| Formula | Space group | Case | Method | Remark | Result |
|---|---|---|---|---|---|
| TaN | P-62m | bound Ar–vacancy pair, with the vacancy on the N site, | DFT (r2SCAN) | not checked against measurements; the small cell strains the interstitial, raising its energy | log₁₀(N_vac/N_host) for a trapped Ar fraction of 0.5 at T = 100 °C -29.7; log₁₀(N_vac/N_host) for a trapped Ar fraction of 0.5 at T = 400 °C -16.8; log₁₀(N_vac/N_host) for a trapped Ar fraction of 0.5 at T = 800 °C -10.8 |
| aqueous cleavage of the Ge-Ge bond of Ge(OH)-Ge at a corner of a ten-atom cage cut from germanium and capped with H, as on a (111) face (a cluster model of germanium) by F⁻ | - | 3 further explicit waters, etchant at 1 mol/L, direct path with no adduct | ωB97M-V/SMD//B3LYP-D4 | this method missed its lab check; no saddle was found, so a constrained structure stands in for it | electronic energy of the first transition state relative to the separated reactants (Ge-F forms and Ge-Ge breaks) 42.4 kJ/mol |
| amorphous In-Zn-O with In:Zn = 1:3 | - | Zn atom (bonded to 4 O; 3.37 Å from the defect) at an O vacancy holding one H (charge -1; as H on metal; the missing O was bonded to 3 In and 1 Zn; nearest metals Zn at 1.8 Å, In at 1.9 Å, Zn at 2.0 Å, In at 2.8 Å and In at 3.7 Å) | LAK on r2SCAN geometries | such values missed their lab check; a learned potential made the glass; it may ionize in a larger cell; metals trap two of the electrons, and in HSE06 such forms are almost never as stable as charge +1; includes a lasting rearrangement of the glass | ⁶⁷Zn C_Q -33.1 MHz |
| gaseous GeCl(NMe2)2 | - | name: chlorobis(dimethylamido)germanium | binary-encounter-Bethe (BEB) theory on G0W0 levels//ωB97X-D3(BJ) | not checked against measurements | electron impact energy at maximum σ_ion 70 eV |
| cubic Y2O3 | Ia-3 | Al on Y's site next to interstitial O, charge -2, on the Y site with 6 O at 2.25 to 2.33 Å, atom: Al with 4 O at 1.75 to 1.83 Å, part of the defect | r2SCAN ΔSCF | such values missed their lab check, which had only other elements | Al 2p binding energy minus that of aluminum substituting for yttrium in charge state 0 -0.88 eV; Al 2p BE shift due to initial-state effects, relative to the Al-on-Y defect at q = 0 -0.92 eV; core-hole screening contribution to the Al 2p binding-energy shift with respect to substitutional Al_Y with charge 0 0.04 eV |
| SiC | F-43m | substitutional B on the C site at the Si-core 90° Shockley partial, Burgers vector 1/6⟨112⟩, line along ⟨110⟩, glide plane (111), core structure: glide set, with the double-period reconstruction, one defect per 12.3 Å of line | DFT (r2SCAN) | - | shortest bond length of B at the dislocation core in the +1 charge state 1.88 Å; Loewdin partial charge of the boron atom at the dislocation core, for overall defect charge +1 -0.93 e; core-centre distance of the minimum-energy site, charge +1 0.4 Å; excess Voronoi cell volume in the defect-free core at its preferred segregation site (charge state +1) 2.5 % |
| Ni2Al3 | P-3m1 | vacancy-mediated Bi diffusion, on Al's site, paired with a vacancy of Al | optB86b-vdW on r2SCAN geometries | not checked against measurements; an upper bound; activation energies built on it missed their lab check | migration energy in the (001) plane 1.73 eV; upper bound on the 3D migration barrier 2.32 eV; energy of the highest solute–vacancy exchange transition state above the lowest-energy solute–vacancy pair 0.89 eV |
| MoN | Pnma | vacancy-mediated Na diffusion, on Mo's site, paired with a vacancy of Mo, axes b < c < a | RPBE on r2SCAN geometries | the same calculation in r2SCAN missed its lab check; the perfect host can distort, which makes this less sure; a structure wasn't relaxed in its final electronic state | extrinsic diffusion activation energy (fixed vacancy concentration) 2.43 eV |
| clean GaN(000-1) surface with gallium adatoms in a (2×2) arrangement | - | neutral Ge atom on Ga's site, 1.05 nm² cell | r2SCAN+rVV10 | the polar slab has an unscreened field; the reference has a trapped carrier, so it depends on that one's depth | Bader charge of the Ge atom (in an adatom's place) 1.32 e; second-layer Ge Bader charge 2.06 e; germanium Bader charge, fourth atomic layer 2.06 e; sixth-layer Ge Bader charge 2.07 e |
| BN | P63mc | wurtzite structure, in shear on (10-10) along [-12-10], other stresses relaxed | DFT (r2SCAN) | - | length of the most stretched B–N bond at 0% shear strain 1.561 Å; length of the most stretched B–N bond at 1.4% shear strain 1.568 Å; length of the most stretched B–N bond at 3.5% shear strain 1.579 Å; length of the most stretched B–N bond at 7% shear strain 1.599 Å; length of the most stretched B–N bond at 10.5% shear strain 1.621 Å; length of the most stretched B–N bond at 14% shear strain 1.645 Å |
| clean Ni(111) | - | ordered monolayer of the phosphonic acid C6H7O3P (R-PO(OH)2 → RPO3H* + ½ H2, R = phenyl), 4.81 molecules per nm², 2 per cell | r2SCAN+rVV10 on rev-vdW-DF2 geometries | this kind of calculation missed its lab check; such changes were mostly too negative | ΔΦ -1.51 eV |
| bare m-ZrO2(-111) surface | - | ordered monolayer of the carboxylic acid C8H8O2 (R-COOH → RCOO* + H*, R = benzyl, H* on a surface anion), 2.25 molecules per nm², 1 per cell | r2SCAN+rVV10 on rev-vdW-DF2 geometries | not checked against measurements | average reaction energy per adsorbate (uncoated surface and gas as reference, negative = favourable) -3.25 eV |
| interstitial O at the coincidence interface of RuAl(110) with O-terminated α-quartz SiO2(0001) | - | one solute atom per 1.26 nm², matched at 10:6 surface cells, rotated by 0°, SiO2 strained by 1.1% and -1% | RPBE | not checked against measurements; an idealized interface, with no sites tried inside the SiO2; the partner has distorted; the host has moments that may be an artifact; the interface was relaxed in a higher electronic state | E_seg,min (bulk interstitial reference in RuAl, negative = bound) -3.16 eV |
| bare tetragonal W2N(001), of the β-Mo2N type | - | ordered monolayer of the thiol C10H5F17S (R-SH → RS* + ½ H2, R = 1H,1H,2H,2H-perfluorodecyl), 2.73 molecules per nm², 1 per cell | rev-vdW-DF2 | - | number of gauche dihedrals in the tail chains 0 per cell; number of adsorbate–surface bonds averaged over the molecules 2 per molecule; average adsorbate–substrate bond length d(S–W) 2.52 Å |
| wurtzite GaN | - | N_i-P_N, charge 0, Cs symmetry | DFT (r2SCAN) | - | N-P bond distance at the defect site 1.618 Å; net μ_spin 1 μ_B |
| zinc-blende InP | F-43m | Li on In's site, charge -2 | DFT (r2SCAN) | - | P Bader charge averaged over 4 atoms located 2.4 Å from the center of the defect -0.89 e; In Bader charge averaged over 11 atoms located 4.1 Å from the center of the defect 0.81 e |